Computed values

When Sc3SnB (#221) is calculated with PBEsol, fully quasi-harmonic, the mean linear thermal expansion coefficient at 300 K (full QHA, PBEsol) is 9.4 ppm/°C.

When LiTi3N4 (#12) is calculated with PBEsol, fully quasi-harmonic, the mean linear thermal expansion coefficient at 300 K (full QHA, PBEsol) is 9.5 ppm/°C.

When TbNi2P2 (#139) is calculated with DFT-PBEsol, the mean linear thermal expansion coefficient at 300 K (full QHA, PBEsol) is 12.5 ppm/°C and the fraction of the positive thermal expansion canceled by negative-Grüneisen modes at 300 K (PBEsol) is 0.0 %.

When Y3Os (#62) is calculated with DFT-PBEsol, the mean linear thermal expansion coefficient at 300 K (full QHA, PBEsol) is 8.9 ppm/°C and the fraction of the positive thermal expansion canceled by negative-Grüneisen modes at 300 K (PBEsol) is 0.0 %.

We ran DFT-PBEsol on La3Th5 (Im-3m) and found that its mean linear thermal expansion coefficient at 300 K (full QHA, PBEsol) is 12.8 ppm/°C and its fraction of the positive thermal expansion canceled by negative-Grüneisen modes at 300 K (PBEsol) is 0.0 %.

We ran DFT-PBEsol on LuYCo4 (#216) and found that its mean linear thermal expansion coefficient at 300 K (full QHA, PBEsol) is 12.1 ppm/°C and its fraction of the positive thermal expansion canceled by negative-Grüneisen modes at 300 K (PBEsol) is 0.0 %.

We ran DFT-PBEsol on CeCo6Ni6B6 (#166) and found that its mean linear thermal expansion coefficient at 300 K (full QHA, PBEsol) is 8.0 ppm/°C and its fraction of the positive expansion contribution compensated by NTE modes (mode Grüneisen parameter γi < 0) at 300 K, calculated with PBEsol is 0.0 %.

We ran DFT-PBEsol on La7Lu (#194) and found that its mean linear thermal expansion coefficient at 300 K (full QHA, PBEsol) is 8.0 ppm/°C and its fraction of the positive thermal expansion canceled by negative-Grüneisen modes at 300 K (PBEsol) is 7 %.

We ran DFT-PBEsol on TbPd2P2 (I4/mmm) and found that its mean linear thermal expansion coefficient at 300 K (full QHA, PBEsol) is 14.9 ppm/°C and its fraction of the positive thermal expansion canceled by negative-Grüneisen modes at 300 K (PBEsol) is 0.0 %.

We ran PBEsol, fully quasi-harmonic on LaAl2Si2 (#164) and found that its mean linear thermal expansion coefficient at 300 K (full QHA, PBEsol) is 10.3 ppm/°C.

When filled skutterudite SrOs4Sb12 is calculated with DFT-PBEsol, the mean linear thermal expansion coefficient at 300 K (full QHA, PBEsol) is 8.5 ppm/°C and the fraction of the positive thermal expansion canceled by negative-Grüneisen modes at 300 K (PBEsol) is 3 %.

When LaTbC4 (C2/m) is calculated with PBEsol, fully quasi-harmonic, the mean linear thermal expansion coefficient at 300 K (full QHA, PBEsol) is 9.9 ppm/°C.